First-principles data

harmonic transition-state theory on optB88-vdW//rev-vdW-DF2 predicts that splitting of Al(CH3)3Cl* into co-products Al(CH3)2Cl* and CH3* on the (0001) face of ruthenium (remark: the same calculation in rev-vdW-DF2 missed its lab check on barriers) has a base-10 logarithm of the per-site reverse rate constant in s⁻¹ at 300 °C and unit coverages of 12.1.

harmonic transition-state theory on RPBE//rev-vdW-DF2 predicts that the reaction RhO(Cp)* → Rh(Cp)* + O* on Rh(100) (remark: the barrier may be far too high, as the path may not begin at the reactant's lowest pose) has a base-10 logarithm of the per-site reverse rate constant in s⁻¹ at 300 °C and unit coverages of 0.6.